Formula & Case & Theory & Remark & ¹⁷O quadrupole coupling constant (C_Q) [MHz] \\
\hline
amorphous InGaZnO4 & O atom (bonded to 2 Ga and 1 Zn; 2.68 Å from the defect) at an O vacancy (charge +2; the missing O was bonded to 2 Ga and 1 Zn; nearest metals Ga at 1.6 Å, Zn at 1.9 Å, Zn at 2.5 Å, Ga at 2.8 Å and Zn at 3.1 Å) & HSE06 on r²SCAN geometries & such values missed their lab check; a learned potential made the glass; includes a lasting rearrangement of the glass & 4.87 \\